Formula; Symmetry; Method; Result
trigonal Ga₂AlNAs₂; P3m1; DFT-LDA; E_form -0.35 eV atom⁻¹
cubic Pt₂MnGa; Fm3̄m; GGA-PBEsol; "density of states N(E) averaged over approximately EF ± 0.2 eV 0.518 states/eV per atom; mean Fermi speed 6.036 10⁵ m/s; spin polarization near the Fermi level -18.33 %; largest atomic spin magnetic moment 3.671 Bohr magnetons"